* V3Ge (Pm-3n), on the lattice of V3Sn: DFT-LDA near-Fermi-level density of states (DOS, window half-width ≈ 0.2 eV) 1.590 states/eV per atom
* CTiW (P3m1): DFT-LDA near-Fermi-level density of states (DOS, window half-width ≈ 0.2 eV) 0.384 states/eV per atom, ⟨vF⟩ 2.146 10⁵ m/s
* calcium trisulfide (Pmm2), at 1 GPa: DFT (PBEsol) (remark: doubtful) near-Fermi-level density of states (DOS, window half-width ≈ 0.2 eV) 0.156 states/eV per atom
* SnTa3 (Pm-3m): r2SCAN meta-GGA near-Fermi-level density of states (DOS, window half-width ≈ 0.2 eV) 0.914 states/eV per atom